Computed values

Task: estimate the PBEsol result for Hf1 Mo1 (Cmmm).
Answer: calculated bandgap energy 0.0 eV

Task: estimate the BLYP result for ordered Sn0.5Ge0.5S0.5Te0.5 (Cm).
Answer: me* 0.21 mₑ

Task: estimate the PBE result for the (0001) surface of Rb3Bi (P63/mmc) (5.8 Å film).
Answer: ionization potential 2.2 eV

Task: estimate the r²SCAN result for chromium metal (Im-3m).
Answer: a-axis length 2.819 Å, mass per unit volume 7.705 g/cc, ⟨dNN⟩ 2.442 Å and shortest interatomic contact 2.442 Å
In experiments on it, a = 2.885 Å (bcc, 293 K) and the density is 7200 kg/m³ (at STP).